{"formula": "InMnVF6", "sg": "P312", "case": "neutral native vanadium interstitial, 27 atoms per supercell", "xc": "TASK", "cell spin magnetic moment [Bohr magnetons]": 26, "maximum local spin moment [Bohr magnetons]": 4.685}
{"formula": "V4Ru4Ir5", "sg": "I4/m", "xc": "PBEsol", "lowest Γ-point phonon frequency excluding acoustic modes (imaginary reported as negative) [cm^-1]": 78.35}
{"formula": "GaI2 (gallium(II) iodide)", "sg": "Cm", "xc": "B1WC", "calculated maximum bandgap in the neighbourhood of the Fermi energy [eV]": 3.171, "calculated occupied-unoccupied gap [eV]": 3.171}
{"formula": "FeNi5(101)", "sg": "P4/mmm", "case": "d_slab = 11.9 Å", "xc": "HSEsol", "remark": "doubtful: it includes the strain energy of another functional's geometry", "surface energy per unit area [J m-2]": 1.95}